With HISS, we obtain for orthorhombic Cd₂SnO₄ a calculated widest band gap in the vicinity of the Fermi level of 3.168 eV and a calculated occupied-unoccupied gap of 3.168 eV.

With PBEsol, we obtain for NaLuSe2 [R-3m] a volume of 24.0 Å³ per atom.

Calculations on a PtAu₃(110) slab [Pmmm] (film thickness 9.3 Å) with PET-OMat-S (machine-learned potential) yield a specific surface energy of 0.88 J m-2.

With r²SCAN+rVV10, we obtain for Mo substituting for W in WTi₂SiC₄ [P3m1] (1-in-4 replacement) a DOS within ~0.4 eV of E_F of 0.323 states/eV per atom.

With HSE06, we obtain for a Mg₃HfTi₂N₆(010) slab [C2/m] (film thickness 4.6 Å) a specific surface energy of 3.02 J m-2.

With r²SCAN+D3(BJ), we obtain for a HfNbWC₃(112̄0) slab [P3m1] (film thickness 9.5 Å) a work function Φ of 3.69 eV.

Calculations on La₆GaSn₂ [P6̄2m] with r2SCAN yield a lattice parameter a of 8.293 Å, a c-axis lattice parameter of 4.888 Å, a mass density of 6.505 g/cc, an avg. NN distance r_NN of 3.252 Å and a shortest interatomic distance of 3.042 Å.

With r2SCAN, we obtain for a NbMn₂ Laves phase(101̄0) slab (film thickness 8.2 Å) a calculated band gap E_g of 0.00 eV.

With HSE06, we obtain for a La₃Fe₂N₃P₂(100) slab [I4/mmm] (film thickness 5.6 Å) a DOS within ~0.2 eV of E_F of 0.167 states/eV per atom, a spin polarisation in the vicinity of the Fermi level of 39.22 % and a largest local magnetic moment (spin contribution) of 2.708 μ_B.

With HSE06, we obtain for the neutral H self-interstitial in ScAgH₄Cr₂O₁₀ [P1̄] (36-atom supercell) a calculated occupied-unoccupied gap of 2.605 eV and a net spin magnetization integrated over the cell of 1 μ_B.

With HSE06+D3, we obtain for MgAu2F8 [C2/m] (remark: doubtful: two programs disagree under rVV10) a calculated widest band gap in the vicinity of the Fermi level of 3.805 eV and a calculated occupied-unoccupied gap of 3.805 eV.

With PBEsol+D3, we obtain for a sheet of AsP [R-3m] (3 layers) a DOS within ~0.2 eV of E_F of 0.127 states/eV per atom.